Computed values

BaAlSiH (space group P3m1) / r2SCAN / net moment: 0.00 μB per atom
α-Ta2C / r2SCAN / net moment: 0.00 μB per atom
LiPrGe2 (space group Pnma) / r2SCAN (remark: 4f moments left out) / net moment: 0.00 μB per atom
As2Te2Se (space group P21/c) / r2SCAN / net moment: 0.00 μB per atom
Cu3AsO4 (space group P-3m1) / r2SCAN / net moment: 0.00 μB per atom
NiB (space group Cmcm) / r2SCAN / net moment: 0.00 μB per atom
CuAu-I ordered InGaAs2 (space group P-4m2) / r2SCAN+rVV10 / net moment: 0.00 μB per atom
Ni3Zn (space group I4/mmm) / r2SCAN / net moment: 0.39 μB per atom
BaBe2P2 (space group I4/mmm) / LAK / net moment: 0.00 μB per atom
MnAl3 (space group P-1) / r2SCAN / net moment: 0.00 μB per atom
CuMnTeO6 (space group P42nm) / r2SCAN / net moment: 0.22 μB per atom
Cd2Ge2As3N (space group C2) / r2SCAN / net moment: 0.00 μB per atom
HgBiAs (space group P3m1) / r2SCAN+rVV10 / net moment: 0.00 μB per atom
Ag2GeTeS2 (space group Cmc21) / r2SCAN / net moment: 0.00 μB per atom
PbSb2O6 (space group P-31m) / r2SCAN / net moment: 0.00 μB per atom
Sc12Co6Te (space group Im-3) / r2SCAN / net moment: 0.06 μB per atom